Computed values

A Si-on-C antisite next to a vacancy on the C sublattice in 4H-carborundum (4H polytype, charge state 0, at the C site with 4 Si neighbors at 1.89 Å and the C site with 4 Si neighbors at 1.88–1.90 Å) was studied in r2SCAN (remark: such values missed their lab check), where its mean initial-state C 1s binding energy shift of 4 atoms at 2.8 Å from the defect centre, relative to the pristine crystal equals -0.08 eV, its mean initial-state C 1s binding energy shift of 2 atoms at 3.3 Å from the defect centre, relative to the pristine crystal equals 0.46 eV, its initial-state C 1s core-level binding energy shift relative to the pristine crystal for an atom 4.0 Å from the defect center equals -0.03 eV and its initial-state C 1s core-level binding energy shift relative to the pristine crystal for an atom 4.4 Å from the defect center equals 0.45 eV.